Co5Zn2GaB2 [P4/mbm] by r2SCAN -> magnetic moment 0.00 μB per atom
MnRh3Al2 [P4/mmm] by r2SCAN -> magnetic moment 0.00 μB per atom
Ti2Ta8Ru [C2/m] by r2SCAN -> magnetic moment 0.00 μB per atom
TiV2MoO6 [R3] by r2SCAN+U -> magnetic moment 0.00 μB per atom
FeTaSe2 [P21/c] by r2SCAN+rVV10 -> magnetic moment 0.00 μB per atom
GaZrMoO6 [P42nm] by r2SCAN+U -> magnetic moment 0.00 μB per atom
Y5Pd2Ag [I4/mcm] by r2SCAN -> magnetic moment 0.08 μB per atom
Rb4Y3UTe8 [R-3m] by r2SCAN+rVV10 -> magnetic moment 0.19 μB per atom
CrS2 (chromium disulfide) [Fd-3m] by r2SCAN -> magnetic moment 0.70 μB per atom
Eu3Mg5Ge5 [Pnma] by r2SCAN -> magnetic moment 1.62 μB per atom
VP4O12 [C2/c] by r2SCAN+U -> magnetic moment 0.06 μB per atom
MnIn2GeO6 [R3] by r2SCAN+U -> magnetic moment 0.00 μB per atom
PdCr2Se4 [Fd-3m] by r2SCAN -> magnetic moment 0.72 μB per atom
CoRhGe [P4/nmm] by r2SCAN -> magnetic moment 0.57 μB per atom
Fe2Cr(PO4)3 [R-3c] by r2SCAN+U -> magnetic moment 0.00 μB per atom
LaYIn2 [Pmmm] by r2SCAN -> magnetic moment 0.00 μB per atom
Ca3BiRu4O14 [R-3m] by r2SCAN -> magnetic moment 0.00 μB per atom
TiTa6Nb [Amm2] by r2SCAN -> magnetic moment 0.00 μB per atom
VIr2Pd [Ama2] by r2SCAN -> magnetic moment 0.00 μB per atom
Ca2SnRuO6 [P21/c] by r2SCAN -> magnetic moment 0.00 μB per atom
LiMn2Cl6 [P1] by r2SCAN+U -> magnetic moment 0.00 μB per atom
MgFeTiO4 [P41] by r2SCAN+U -> magnetic moment 0.57 μB per atom
SrFeF4 [I4/mcm] by r2SCAN+U -> magnetic moment 0.00 μB per atom
Y5Fe2Se2 [Cmcm] by r2SCAN -> magnetic moment 0.00 μB per atom